Calculated properties

When an O atom (bonded to 1 In and 2 Ga; 2.88 Å from the defect) at an O vacancy holding two H (charge 0; as two H on metals; the missing O was bonded to 3 In and 1 Ga; nearest metals Ga at 1.7 Å, In at 2.1 Å, In at 2.3 Å, In at 2.6 Å and Zn at 3.4 Å) in amorphous form of InGaZnO4 is calculated with r2SCAN (remark: such values missed their lab check; a learned potential made the glass), the quadrupole coupling C_Q of ¹⁷O is 4.48 MHz and the field-gradient asymmetry η is 0.63.